DFT results

gas-phase reaction RhCl(cod) → Rh(cod) + Cl, cod: 1,5-cyclooctadiene; ωB97M-V//PBE0-D3(BJ) (remark: not checked against measurements); bond dissociation enthalpy at 298 K 395.7 kJ/mol; Gibbs energy of reaction at 298 K and 1 bar 356 kJ/mol; Gibbs energy of reaction at 500 K and 1 bar 327 kJ/mol; Gibbs energy of reaction at 700 K and 1 bar 298 kJ/mol
the gas-phase reaction In(nacnac) → In + nacnac, nacnac: N,N'-dimethyl-2,4-pentanediiminato; ωB97M-V//PBE0-D3(BJ) (remark: not checked against measurements; spin-orbit coupling is treated only roughly); bond dissociation enthalpy at 298 K 324.2 kJ/mol; Gibbs energy of reaction at 298 K and 1 bar 277 kJ/mol; Gibbs energy of reaction at 500 K and 1 bar 245 kJ/mol; Gibbs energy of reaction at 700 K and 1 bar 214 kJ/mol
gas-phase reaction Al(CH2SiMe3)Cl2 → AlCl2 + CH2SiMe3; PBE0-D3(BJ) (remark: not checked against measurements); bond dissociation enthalpy at 298 K 346.5 kJ/mol; reaction entropy at 298 K and 1 bar 193 J/(mol K)
gas-phase reaction SnHMe3 → SnHMe2 + Me; CCSD(T)//PBE0-D3(BJ); bond dissociation enthalpy at 298 K 292.9 kJ/mol
gas-phase reaction InCl2I → InClI + Cl; ωB97M(2)//PBE0-D3(BJ) (remark: not checked against measurements); bond dissociation enthalpy at 298 K 357.5 kJ/mol
gas-phase reaction Pt(CO)3(PF3) → Pt(CO)3 + PF3; PBE0-D3(BJ) (remark: not checked against measurements); bond dissociation enthalpy at 298 K 80.8 kJ/mol; reaction entropy at 298 K and 1 bar 167 J/(mol K)
gas-phase reaction Zr(OH)2 → Zr(OH) + OH; ωB97M(2)//PBE0-D3(BJ) (remark: not checked against measurements; a ground state's spin is unsure); bond dissociation enthalpy at 298 K 533.4 kJ/mol
gas-phase reaction Si(NMe2)3(NC4H8) → Si(NMe2)3 + NC4H8, NC4H8: pyrrolidino; ωB97M(2)//PBE0-D3(BJ) (remark: not checked against measurements); bond dissociation enthalpy at 298 K 416.0 kJ/mol
gas-phase reaction TiMe → Ti + Me; PBE0-D3(BJ) (remark: a ground state's spin is unsure); bond dissociation enthalpy at 298 K 246.5 kJ/mol; reaction entropy at 298 K and 1 bar 113 J/(mol K)
gas-phase reaction SnMe3(OtBu) → SnMe3 + OtBu; CCSD(T)//PBE0-D3(BJ) (remark: not checked against measurements); bond dissociation enthalpy at 298 K 359.5 kJ/mol
gas-phase reaction Zr(nBu)Cl3 → ZrCl3 + nBu; r2SCAN-D4//PBE0-D3(BJ) (remark: not checked against measurements); bond dissociation enthalpy at 298 K 265.1 kJ/mol
the gas-phase reaction Ge(NCO)4 → Ge(NCO)3 + NCO; CCSD(T)//PBE0-D3(BJ) (remark: not checked against measurements); bond dissociation enthalpy at 298 K 409.5 kJ/mol